Q: What does MACE-MPA-0 (machine-learned potential) give for Nb2V2GeSi (P4mm)?
A: The elastic stiffness c44 is 77.74 GPa and the VRH Poisson's ratio is 0.313.

Q: What does Stillinger-Weber (force field) give for cadmium zinc selenide (Cd3Zn4Se7) (R3)?
A: The elastic stiffness c44 is 27.56 GPa, the VRH Poisson's ratio is 0.290, the longitudinal acoustic velocity (polycrystalline average) is 4.287 km/s, the transverse elastic wave velocity in the polycrystal is 2.333 km/s and the Debye temperature (elastic) is 265.8 K.